Calculated properties

With r²SCAN+rVV10, we obtain for an Al atom (bonded to 3 N, and to 3 Ru of the surface) of intact adsorbed Al(NMe2)3 on bare (0001)-oriented ruthenium surface (adsorbate coverage of 0.99 per nm²) a bond length Al-N of 1.90 Å, a bond length Al-Ru (to the surface) of 2.57 Å and a height above the adsorbate-free surface's top heavy atom of 2.1 Å.
Calculations on the gas-phase reaction Nb(NMe2)5 + NH3 → Nb(NH2)(NMe2)4 + HNMe2 with transition-state theory on PBE0-D3(BJ) (remark: not checked against measurements; the barrier from the reactants' complex may be much higher) yield a log10 of the rate per molecule in s⁻¹ under 100 Pa of the co-reactant (200 °C) of -1.4, a log10 of the rate per molecule in s⁻¹ under 100 Pa of the co-reactant (300 °C) of -0.9 and a log10 of the rate per molecule in s⁻¹ under 100 Pa of the co-reactant (400 °C) of -0.5.
Calculations on the reaction GeCl4(NH3)(g) + e⁻ → GeCl4⁻(g) + NH3(g) with ωB97M-V//ωB97X-D3(BJ) (remark: not checked against measurements) yield a thermochemical threshold energy at 0 K of -1.79 eV.
With r²SCAN with half a core hole, we obtain for the mean spectrum of 8 random O atoms in a-In–Ga–Zn–O with cation ratio In:Ga:Zn = 4:2:3 (quenched, defect-free, sample ID 2, 1 eV broadening applied, energy calibrant: measured ZnO peak) (remark: such values missed their lab check; a learned potential made the glass) an onset of the O K-edge absorption (where the cross-section reaches 0.25 Mb) of 531.47 eV, a centroid of the O K-edge absorption (over 528 to 548 eV) of 538.67 eV, a peak energy of the O K-edge absorption (1st of 2 peaks) of 536.8 eV and a peak energy of the O K-edge absorption (2nd of 2 peaks) of 538.7 eV.
With r²SCAN, we obtain for titanium-doped ZrO2 in the polar Pca2_1 phase, Ti on 18.8% of cation sites (zero stress, one Zr26Ti6O64 SQS supercell, coherent switching path through the t-phase) (remark: not checked against measurements) a switching barrier of 25.2 meV per formula unit, an energy of the reversed state relative to the start, with the dopants left in place of 0.4 meV per formula unit and a spontaneous polarization (half the charge switched along c) of 41.8 μC/cm².
With detailed balance with unit sticking on rev-vdW-DF2, we obtain for Al(Me-amd)(C2H5)2 adsorbed on Al-terminated θ-CuAl2(001) (Me-amd: N,N'-dimethylacetamidinate) (remark: this method missed its lab check on binding energies) a log10 of the desorption rate constant in s⁻¹ (200 °C) of 3.4, a log10 of the desorption rate constant in s⁻¹ (300 °C) of 6.6 and a log10 of the desorption rate constant in s⁻¹ (400 °C) of 8.8.
With RPBE//r²SCAN+rVV10, we obtain for the etch step (*Si)2(*SiCl)SiCl + Cl(g) → (*Si)(*SiCl)SiCl2 + *Si• (Cl• breaking the Si-Si back bond) on Si(100)-(2×1), with one Cl on each dimer atom (1.18 nm² cell) (remark: not checked against measurements; its electronic state is in doubt; other bonds change too; without the halogen atom's spin-orbit coupling) a reaction energy (from the separated reactants to the product) of -0.69 eV.
Calculations on the reaction Ru(tmm)(CO)3 → Ru(tmm)(CO)2* + CO (Ru(tmm)(CO)3 = tricarbonyl(trimethylenemethane)ruthenium) at a full inhibitor layer of tris(dimethylamino)(methyl)silane (bound by SiMe(NMe2)3 + H* → SiC5H15N2* + C2H7N; 0.7 per nm²) on methylated amorphous SiO2 (a model of SiOCH), with 2.8 Si-CH3 and 1.4 OH per nm² (1.45 nm² cell, gas at 10 Pa) with transition-state theory on r²SCAN+rVV10 (remark: not checked against measurements; one patch of a glass that a learned potential made; the slab may have a lower form; with estimated vibrations) yield a Arrhenius activation energy of the reaction from the adsorbed state (250 °C) of 1.95 eV, a log10 of the prefactor of the reaction from the adsorbed state in s⁻¹ (250 °C) of 13.1, a log10 of the rate constant of the reaction from the adsorbed state in s⁻¹ (250 °C) of -5.7, a log10 of the reverse rate constant in s⁻¹ (250 °C) of 10.6, a Arrhenius activation energy of desorption of the gaseous product (250 °C) of 0.19 eV and a log10 of the prefactor of desorption of the gaseous product in s⁻¹ (250 °C) of 14.0.
With ωB97X-D3(BJ), we obtain for gaseous PtCl⁻ (singlet, anion of: platinum monochloride) a Hirshfeld charge on the Pt atom of -0.54 e and a Hirshfeld charge on the Cl atom of -0.46 e.
With optB88-vdW//rev-vdW-DF2, we obtain for the Mo2N(001) slab (β phase, Mo/N termination) with Mo(NH2)(HF)F3 adsorbed (remark: the same calculation in rev-vdW-DF2 missed its lab check) a formation energy (against Mo(s), HF(g), NH3(g) and H2(g)) of -5.80 eV.
Calculations on interstitial carbon in h-BN (P6_3/mmc, #194) with HSE (remark: a lower state may be missing; this method missed its lab check on levels) yield a zero phonon line (electron capture at charge 0) of 3.29 eV, a relaxation energy (electron capture at charge 0) of 0.56 eV, a mean phonon energy (electron capture at charge 0) of 133 meV, a lower bound on the Huang Rhys factor (electron capture at charge 0) of 4.2, a classical barrier to nonradiative capture (electron capture at charge 0) of 3.31 eV and an emission peak if radiative (electron capture at charge 0) of 2.73 eV.
Calculations on the gas-phase dissociative ionization e⁻ + PH2(NHtBu) → PH2 + NHtBu⁺ (rearranged) + 2 e⁻ with ωB97M-V//ωB97X-D3(BJ) (remark: not checked against measurements) yield a thermochemical threshold energy at 0 K of 8.01 eV.
Calculations on Ge substituted at the W position in non-crystalline W2N (average over sites) with r²SCAN (remark: a learned potential made the glass) yield a Bader charge of Ge of -0.43 e, a Bader volume of Ge of 15.6 Å³, a magnetic moment of Ge of 0.0 μB and a distance from Ge to its nearest atom of 2.51 Å.
Calculations on P in place of one Si atom in the top plane of the Si-terminated tetragonal MoSi2(112) surface with RPBE on rescaled rev-vdW-DF2 geometries (remark: the same calculation in rev-vdW-DF2 missed its lab check on pure metals) yield a substitution energy (P taken from gaseous PH3 minus 3/2 H2, Si returned to solid Si) of -0.22 eV and a segregation energy (from the like site 4.4 Å deep, negative if this site is favored) of -0.44 eV.
With r²SCAN+rVV10, we obtain for a free-standing (010) film of 6 cation layers cut from monoclinic (P21/c) ZrO2 (with 2 HF taken up on each face per 27 Å² cell) (remark: not checked against measurements) a surface stress along the cell's 5.13 Å edge (positive if tensile) of -0.89 N/m, a surface stress perpendicular to the cell's 5.13 Å edge (positive if tensile) of -1.19 N/m and a magnitude of the shear surface stress along the cell's 5.13 Å edge of 0.47 N/m.
Calculations on B on the Si site at the coincidence interface between tetragonal MoSi2(110) and Ti-terminated TiN(111) (areal solute density 1/0.71 nm⁻², commensurate 4:9 surface cells, θ = 0.1°, ε(TiN) = 0.9%, 0.6%) with r²SCAN (remark: this method missed its lab check; an idealized interface, with no sites tried inside the TiN; the conductor would break within itself first) yield a Rice-Wang change in the work of separation per solute atom (negative if embrittling) (solute on the TiN fracture surface) of 1.15 eV and a change in the work of separation per area (solute on the TiN fracture surface) of 0.26 J/m².
With r²SCAN with semicore states, we obtain for an In atom (bonded to 5 O at 2.08 to 2.23 Å) in amorphous In-Ga-O with In:Ga = 1:1 (undefected host, quenched structure no. 2) (remark: such values missed their lab check, which had only other elements; a learned potential made the glass) a quadrupole coupling C_Q of ¹¹⁵In of -235 MHz.
Calculations on the reaction BF(OH)(g) → B(OH)(g) + F(g) with ωB97M-V//ωB97X-D3(BJ) (remark: not checked against measurements) yield a bond dissociation energy at 0 K of 4.95 eV.
Calculations on an O atom (bonded to 2 In, 1 Ga and 1 Zn; 3.96 Å from the defect) at interstitial H (charge +1; as a hydroxyl; nearest metals Ga at 2.3 Å, Zn at 2.6 Å, Ga at 2.9 Å, In at 3.1 Å and Ga at 3.2 Å) in a-In–Ga–Zn–O with cation ratio In:Ga:Zn = 2:2:1 with HSE06 on r²SCAN geometries (remark: such values missed their lab check; a learned potential made the glass; includes a lasting rearrangement of the glass) yield a quadrupole coupling C_Q of ¹⁷O of 2.72 MHz.
With r²SCAN+rVV10, we obtain for one Xe atom in fluorosilicate glass (SiOF) with 7% F (modelled as Si36F8O68) (at one cell's lowest site, centred 2.98 Å from the nearest atom of the undisturbed glass, closest contact Xe to F 3.19 Å) (remark: not checked against measurements; the glass is a bond-switching model) a solution energy (from the free gas, negative if bound) of -0.24 eV and a zero-point correction to the solution energy of 0.01 eV.
Calculations on an O atom (bonded to 2 In, 1 Ga and 1 Zn; 3.10 Å from the defect) at an O vacancy (charge 0; the missing O was bonded to 2 In and 1 Ga; nearest metals Ga at 1.2 Å, In at 1.8 Å, In at 2.6 Å, Ga at 3.3 Å and Zn at 3.6 Å) in low-density amorphous InGaZnO4 (5.53 g/cm³) with r²SCAN (remark: not checked against measurements; a learned potential made the glass; with the core hole its sign may differ) yield an initial-state O 1s binding-energy shift (relative to its element's mean in the defect-free film) of 0.13 eV and an initial-state O 1s binding-energy shift (relative to the same atom without the defect) of -0.10 eV.
Calculations on aqueous-phase acidic Si–F hydrolysis with H3O⁺ in a Si(SiH3)3–F cluster representing silicon after halogen etching (microsolvated by 3 additional H2O, c(etchant) = 1 mol/L, direct path without an adduct) with ωB97M-V/SMD//B3LYP-D4 (remark: this method missed its lab check; probably too high, as the hydronium must stay beside the bond) yield a Gibbs energy of the reactant complex relative to the separated reactants (25 °C) of 35.2 kJ/mol and a Gibbs energy of the product complex relative to the separated reactants (25 °C) of 66.6 kJ/mol.
With RPBE ΔSCF on r²SCAN+rVV10 geometries, we obtain for a Ti atom (in Cl2Ti; bonded to 2 Cl, and to 2 O and Mo of the surface) of reacted TiCl4 (split into Cl2Ti (on Mo and O) and 2 × Cl (on Mo)) on (110) surface of molybdenum with a 2×1 superstructure of oxygen in threefold hollows at half-monolayer coverage (adsorbate coverage of 0.89 per nm²) (remark: not checked against measurements; other products may be lower; less sure for a transition metal in a compound) a core-level Ti 2p3/2 binding-energy shift (relative to Ti bonded to 4 Cl in gaseous TiCl4, after adding the adsorbate-free surface's work function) of -4.22 eV.
Calculations on SiH2Cl2/GaAs(110), clean surface (not dissociated, surface concentration 0.74E14 cm-2) with r²SCAN+rVV10 (remark: at best metastable, as a reacted form is lower in r2SCAN+rVV10) yield a deformation energy of the surface of 0.03 eV, a deformation energy of the adsorbate of 0.02 eV, an interaction energy of the deformed adsorbate and surface of -0.56 eV, a nonlocal dispersion term of the adsorption energy of -0.27 eV, a zero-point energy change on adsorption of 0.01 eV and a highest harmonic wavenumber of the adsorbate of 2300 cm-1.